We ran HSE06 on r2SCAN geometries on the recoil ejection of F from the surface of Si(111), with one H on each top Si atom, then modified (H replaced by F: 2.6 per nm²) (kick along the outward normal to the F atom, which has 1 F-Si bond to the surface and is outermost, 1.15 nm² cell at 0 K) (remark: the same calculation in r2SCAN missed its lab check on differences between elements' cohesive energies) and found that its frozen-atom removal energy (to take neutral F far away with every atom frozen) is 5.69 eV. We ran RPBE on r2SCAN geometries on the recoil ejection of SiHF from the surface of H/Si0.5Ge0.5(100)-(2×1) (1 H per dimer atom) + HF (0.8 nm⁻²) (kick along the outward normal to the group SiHF as a whole, which has 2 Si-Si bonds to the surface and whose Si lies 1.47 Å below the highest atom, 1.22 nm² cell at 0 K) (remark: not checked against measurements) and found that its frozen-atom removal energy (to take neutral SiHF far away with every atom frozen) is 3.75 eV. We ran HSE06 on r2SCAN geometries on the recoil ejection of O from the surface of α-cristobalite SiO2(101) at a coverage of 4.9 F/nm² (kick 25° from the outward normal at a random open azimuth to the O atom, which has 2 O-Si bonds to the surface and lies 1.42 Å below the highest atom, 1.63 nm² cell at 0 K) (remark: not checked against measurements) and found that its frozen-atom removal energy (to take neutral O far away with every atom frozen) is 9.27 eV. We ran r²SCAN on the recoil ejection of TiO from the surface of initially bare TiN(100), then modified (N replaced by 2 O: 1.4 per nm²) (kick along the outward normal to the group TiO as a whole, which has 4 Ti-N and 1 Ti-O bonds to the surface and whose Ti lies 1.65 Å below the highest atom, 0.71 nm² cell at 0 K) (remark: not checked against measurements) and found that its frozen-atom removal energy (to take neutral TiO far away with every atom frozen) is 7.35 eV. We ran HSE06 on r2SCAN geometries on the recoil ejection of Si from the surface of rearranged a-Si3N4 slab with NH2 and NH species (kick along the outward normal to the Si atom, which has 4 Si-N bonds to the surface and lies 3.29 Å below the highest atom, 1.16 nm² cell at 0 K) (remark: not checked against measurements; a learned potential made the glass) and found that its frozen-atom removal energy (to take neutral Si far away with every atom frozen) is 15.23 eV.